First-principles data

Formula; Space group; Case; Functional; Remark; Result
BaY2O4; Pnma; Zr on Y's site, site 4c at 0.08 0.25 0.89; r2SCAN with HSE06 band edges; further charges may be stable; "unpaired electrons (charge +1) 0.00; unpaired electrons (charge 0) 1"
CaBi2O4; C2/m; N on O's site, site 4i at 0.18 0 0.32; r2SCAN with HSE06 band edges; -; "unpaired electrons (charge +3) 2; unpaired electrons (charge +1) 0.00; unpaired electrons (charge 0) 1; unpaired electrons (charge -1) 0.00"
K₃Ag₃As₂; R3̄m; silver on the potassium site, 6c lattice site at (0, 0, 0.41) in reduced coordinates; r2SCAN+rVV10 with HSE06 band edges; -; "unpaired electrons (charge 0) 0.00; unpaired electrons (charge -1) 1"
LiPrO₂; P2₁/c; oxygen-site vacancy, Wyck. 4e, frac. coords [0.07, 0.63, 0.8]; r2SCAN with HSE06 band edges; -; "unpaired electrons (charge +2) 0.00; unpaired electrons (charge +1) 1; unpaired electrons (charge 0) 0.00; unpaired electrons (charge -1) 1"
Be₂TeS; I4̄2d; phosphorus incorporated on the sulfur sublattice; r2SCAN with HSE06 band edges; further charges may be stable; "unpaired electrons (charge 0) 1; unpaired electrons (charge -1) 0.00"
GaAlO3; Pna21; interstitial Ga; r2SCAN with HSE06 band edges; -; "unpaired electrons (charge +3) 0.00; unpaired electrons (charge +2) 1; unpaired electrons (charge +1) 0.00"
InAlTe₃; Cc; tellurium on the aluminum site; r2SCAN+rVV10 with HSE06 band edges; further charges may be stable; "unpaired electrons (charge +1) 0.00; unpaired electrons (charge 0) 1; unpaired electrons (charge -1) 0.00; unpaired electrons (charge -3) 0.00"
double perovskite Ca₃TeO₆; -; carbon incorporated on the oxygen sublattice, Wyck. 4e, frac. coords [0.26, 0.73, 0.43]; r2SCAN with HSE06 band edges; -; "unpaired electrons (charge +4) 0.00; unpaired electrons (charge +2) 0.00; unpaired electrons (charge 0) 0.00; unpaired electrons (charge -1) 1; unpaired electrons (charge -2) 0.00"